First-principles data

CuAu-ordered InAlAs2 (P-4m2), neutral As vacancy, under +2% of biaxial strain in the (001) plane, 32-atom cell, from the pure elements | PBE | formation energy: 3.1 eV
Ge3C (P-6m2), neutral Ge vacancy (site 3 of 3), 32-atom cell, Ge-rich | r2SCAN | formation energy: 0.3 eV
wurtzite GaAs (P6$_{3}$mc, #186), neutral hydrogen interstitial defect (H$_{\mathrm{i}}$), supercell of 36 atoms, under arsenic-rich conditions | PBE+D3 (remark: doubtful: it includes the strain energy of another functional's geometry) | formation energy: 1.9 eV
zinc blende InAs, neutral arsenic on the indium site (As$_{\mathrm{In}}$), supercell of 32 atoms, under arsenic-rich conditions | SevenNet-l3i5 (machine-learned potential) | formation energy: 0.7 eV
Ti$_{4}$NiAl$_{11}$ (P4mm, #99), neutral titanium vacancy (V$_{\mathrm{Ti}}$) (site 3 of 4), 32-atom supercell, elemental reference states | r2SCAN (remark: doubtful: it includes the strain energy of another functional's geometry) | formation energy: 1.6 eV
Sn$_{4}$S$_{5}$Se$_{3}$ (R3m, #160), neutral sulfur on the selenium site (S$_{\mathrm{Se}}$), 24-atom supercell, elemental reference states | LDA (remark: doubtful) | formation energy: -0.3 eV
gray As, neutral hydrogen interstitial defect (H$_{\mathrm{i}}$), 32-atom supercell, elemental reference states | MACE-MPA-0+D3(BJ) (machine-learned potential) (remark: doubtful: it relaxed to a cell whose proportions differ from the given one's by over 8%) | formation energy: 0.9 eV
Ti$_{4}$NbN$_{5}$ (R-3m, #166), neutral titanium on the niobium site (Ti$_{\mathrm{Nb}}$), 40-atom supercell, elemental reference states | PBEsol | formation energy: -1.4 eV
InGaPAs (Pmm2, #25), neutral arsenic vacancy (V$_{\mathrm{As}}$), 32-atom supercell, elemental reference states | LDA (remark: doubtful: it includes the strain energy of another functional's geometry) | formation energy: 2.7 eV
Nb$_{3}$CN$_{2}$ (P-6m2, #187), neutral carbon vacancy (V$_{\mathrm{C}}$), 24-atom supercell, elemental reference states | PBE (remark: doubtful: it includes the strain energy of another functional's geometry) | formation energy: 1.8 eV
trigonal Te (P3221), neutral O interstitial, 27-atom cell, from the pure elements | PBE+D3(BJ) (remark: doubtful) | formation energy: -0.7 eV
InBAs$_{2}$ (P3m1, #156), neutral oxygen interstitial defect (O$_{\mathrm{i}}$), 36-atom supercell, elemental reference states | PBE+D3 (remark: doubtful: it includes the strain energy of another functional's geometry) | formation energy: -1.3 eV
ScGa$_{2}$Al$_{3}$N$_{6}$ (Cm, #8), neutral gallium vacancy (V$_{\mathrm{Ga}}$) (site 1 of 2), 36-atom supercell, elemental reference states | PET-OMat-S (machine-learned potential) | formation energy: 7.2 eV
LiSbTe$_{2}$ (R-3m, #166), neutral lithium on the antimony site (Li$_{\mathrm{Sb}}$), -1% biaxial strain in the (0001) plane of the ordered structure, 28-atom supercell, referenced to the pure elements | PBE+D3(BJ) | formation energy: -0.7 eV
Ag$_{2}$Al$_{5}$ (R-3m, #166), neutral aluminum vacancy (V$_{\mathrm{Al}}$) (site 2 of 3), supercell of 28 atoms, under silver-rich conditions | r2SCAN (remark: doubtful: it includes the strain energy of another functional's geometry) | formation energy: 0.7 eV
Cr6CdGe (Pm-3), neutral Ge vacancy, 32-atom cell, from the pure elements | PBEsol | formation energy: 3.5 eV